With hybrid DFT (HSE06), we obtain for an O vacancy in amorphous In-Ga-Zn oxide (In:Ga:Zn = 5:1:6) (mean over 7 sites with 2 In + 2 Zn around the O site, Fermi level at the conduction band minimum, against ½O2) (remark: a learned potential made the glass; not checked against measurements; some of its traps are shallow in r2SCAN, and may ionise in a larger cell) a formation energy in charge state 0 of 3.00 eV. Calculations on CCHCHCHC adsorbed on Si-terminated TaSi2(10-12) with optB88-vdW//rev-vdW-DF2 (remark: the same calculation in rev-vdW-DF2 missed its lab check) yield an energy of formation from CH4(g) and H2(g) of 5.38 eV. With RPBE//rev-vdW-DF2, we obtain for Ir(CH2CHCH2)2(CH2CHCH)(ads) on IrSi(011) (b < a < c setting) with outermost Si layer (remark: the same calculation in rev-vdW-DF2 missed its lab check) a formation energy with Ir(s), CH4(g) and H2(g) as reference states of 10.90 eV. Calculations on Al(Me-amd)(CH3) adsorbed on Co(0001) (Me-amd: N,N'-dimethylacetamidinate) with RPBE//rev-vdW-DF2 (remark: the same calculation in rev-vdW-DF2 missed its lab check) yield a formation energy relative to Al(s), CH4(g), NH3(g) and H2(g) of 4.97 eV. With rev-vdW-DF2, we obtain for atomic H adsorbed on Ni/Si-terminated NiSi(111) precovered with 5.2 H per nm² (1.16 nm² cell) (remark: this method missed its lab check on clean surfaces; the layer rearranges into a higher form than its reference, and a lower one may exist; the search may have missed a lower arrangement of the layer) an E_f [reference species: H2(g)] of 0.00 eV and an adsorption energy penalty vs. the clean surface (positive = weaker binding) of 0.61 eV. Calculations on an interstitial O2 molecule in amorphous In-Ga oxide (In:Ga = 2:1) (at a site beside a void where it rests at charge 0 as a triplet O2 molecule, with O bonded to Ga at 2.33 Å, and O bonded to In at 2.41 Å, Fermi level at the conduction band minimum, against O2 gas) with HISS (remark: a learned potential made the glass; not checked against measurements, and a related check on crystals missed; without dispersion; one site in one model; includes a lasting rearrangement of the glass) yield a formation energy in charge state -2 of -0.49 eV. With r2SCAN+rVV10//rev-vdW-DF2, we obtain for Si(CH3)(N(CH3)2)(ads) on Mo(110) (remark: the same calculation in rev-vdW-DF2 missed its lab check) a formation energy referenced to gas-phase CH4, SiH4, NH3 and H2 of -0.17 eV. Calculations on V_O near the a-SiO2/a-InGaZnO4 interface (1.3 Å into the amorphous InGaZnO4 from interface 1, at a site bonded to 1 Ga + 2 In, Fermi level at the VBM of amorphous InGaZnO4, against O2 molecules) with hybrid DFT (HSE06) (remark: one site in one model; not checked against measurements) yield a defect formation energy in charge state +1 of 1.48 eV.